Computed values

crystal	case	theory	remark	calculated gap of the cell at Γ (in the product) [eV]
silicon-rich hydrogenated amorphous silicon nitride (SiN:H) with 13% H (modelled as Si52N56H16)	reaction Si-Si + HCl → Si-Cl + H-Si of one molecule with one Si-Si bond, at one 2.6 Å bond picked for a low product, with the attacked Si bonded to 2 N and 2 Si, and the leaving Si to 1 N and 3 Si at angles of 109°, 112° and 126° to the bond	PBE0-D3(BJ) on r²SCAN+rVV10 geometries	the glass is a bond-switching model; the molecule splits at another bond first	4.17